With r²SCAN+rVV10 with HSE06 band edges, we obtain for Ir(001) on ScN(001) (rock salt structure) an electron barrier of 0.06 eV.
Calculations on orthorhombic Si₂N₂O(110) contacted by orthorhombic ZrSi(001) with r²SCAN+rVV10 with HSE06 band edges (remark: this method failed a lab check: a barrier's change between two metals on one substrate) yield an electron barrier of 3.47 eV and a hole barrier of 3.18 eV.
With r²SCAN with HSE06 band edges, we obtain for the Si(111)–ZrSi interface, with segregated Ge (remark: this method failed its lab check) an electron barrier of 0.25 eV and a hole barrier of 0.87 eV.
With r²SCAN with HSE06 band edges, we obtain for the AlP(110)–Sb interface (remark: this method failed a lab check: a barrier's change between two contacts on one III–V crystal; this method failed a lab check: a barrier's change between two nitrides or other such compounds on Si or Ge) an electron barrier of 0.70 eV and a hole barrier of 1.56 eV.
Calculations on tetragonal ZrSiO₄(100) contacted by hexagonal Ti₂AlN(101̄0) with r²SCAN+rVV10 with HSE06 band edges (remark: this method failed a lab check: a barrier's change between two metals on one substrate) yield an electron barrier of 0.83 eV and a hole barrier of 5.66 eV.
With r²SCAN+rVV10 with HSE06 band edges, we obtain for monolayer MoS2 on Ru(10-11) (remark: this method failed a lab check: a barrier's change between two contacts, against spectra) an electron barrier of 0.896 eV and a hole barrier of 1.182 eV.
Calculations on the Ge(110)–Mo₃Ga interface with r²SCAN with HSE06 band edges (remark: this method failed its lab check) yield an electron barrier of 0.53 eV and a hole barrier of 0.13 eV.
With r²SCAN+rVV10 with HSE06 band edges, we obtain for rhombohedral RbSmO₂(0001) contacted by cubic Bi₂Ir₂O₇(111) (remark: this method failed a lab check: a barrier's change between two metals on one substrate; 4f levels left out) an electron barrier of 4.20 eV and a hole barrier of 0.68 eV.
Calculations on Cu3Au(111) on HfO2(101) (tetragonal zirconia structure) with r²SCAN+rVV10 with HSE06 band edges yield an electron barrier of 2.36 eV.
Calculations on the 6H-SiC(0001)–LaPt₂ interface with r²SCAN with HSE06 band edges (remark: this method failed its lab check) yield an electron barrier of 1.55 eV and a hole barrier of 1.36 eV.
With r²SCAN with HSE06 band edges, we obtain for the Ga₂AsP(001)–TiPt₃ interface (remark: this method failed its lab check) an electron barrier of 1.28 eV and a hole barrier of 0.53 eV.
Calculations on P6/mmm YSi2(10-10) on I-4 ZnAl2Se4(001) with r²SCAN+rVV10 with HSE06 band edges (remark: this method failed a lab check: a barrier's change between two metals on one substrate) yield an electron barrier of 1.78 eV and a hole barrier of 1.45 eV.